Simulation summary

Formula, Symmetry, Theory, Result
HfTiIr, Imma, r²SCAN, unscreened intraband plasma energy 3.59 eV; minimum unscreened plasma energy over polarizations 3.20 eV; lowest plasmon frequency 15.77 eV; percentage of solar radiation absorbed by an opaque slab 43 %; light transmittance τv of a 10 nm layer 22 %; width of the photon-energy range with hyperbolic dispersion 0.00 eV
Zr4BiAsP2, P-6m2, r²SCAN, unscreened intraband plasma energy 2.39 eV; minimum unscreened plasma energy over polarizations 1.76 eV; lowest plasmon frequency 18.32 eV; percentage of solar radiation absorbed by an opaque slab 46 %; light transmittance τv of a 10 nm layer 24 %; width of the photon-energy range with hyperbolic dispersion 0.00 eV
La3Pd2Zn2Si4, Immm, r²SCAN, unscreened intraband plasma energy 2.70 eV; minimum unscreened plasma energy over polarizations 2.07 eV; lowest plasmon frequency 13.74 eV; percentage of solar radiation absorbed by an opaque slab 49 %; light transmittance τv of a 10 nm layer 24 %; width of the photon-energy range with hyperbolic dispersion 0.00 eV
GaCr2Se4, Fd-3m, r²SCAN, unscreened intraband plasma energy 2.32 eV; lowest plasmon frequency 18.78 eV; percentage of solar radiation absorbed by an opaque slab 69 %; light transmittance τv of a 10 nm layer 51 %; mean imaginary part of the interband dielectric function from 800 to 2500 nm 8.1
Sc2Au3Zn, P-3m1, r²SCAN, unscreened intraband plasma energy 4.17 eV; minimum unscreened plasma energy over polarizations 3.79 eV; lowest plasmon frequency 11.98 eV; −ε′/ε″ (633 nm) 0.71; percentage of solar radiation absorbed by an opaque slab 34 %; light transmittance τv of a 10 nm layer 45 %
Ti2MoSn, Cmcm, r²SCAN, unscreened intraband plasma energy 2.08 eV; minimum unscreened plasma energy over polarizations 1.84 eV; lowest plasmon frequency 17.17 eV; percentage of solar radiation absorbed by an opaque slab 45 %; light transmittance τv of a 10 nm layer 17 %; width of the photon-energy range with hyperbolic dispersion 0.00 eV
HfTiB4, P6/mmm, r²SCAN, unscreened intraband plasma energy 4.13 eV; minimum unscreened plasma energy over polarizations 3.73 eV; lowest plasmon frequency 22.78 eV; percentage of solar radiation absorbed by an opaque slab 43 %; light transmittance τv of a 10 nm layer 21 %; width of the photon-energy range with hyperbolic dispersion 0.00 eV
Ag2Ga4Al3, P-1, r²SCAN, unscreened intraband plasma energy 6.73 eV; minimum unscreened plasma energy over polarizations 6.24 eV; lowest plasmon frequency 13.78 eV; −ε′/ε″ (633 nm) 0.89; percentage of solar radiation absorbed by an opaque slab 18 %; light transmittance τv of a 10 nm layer 10 %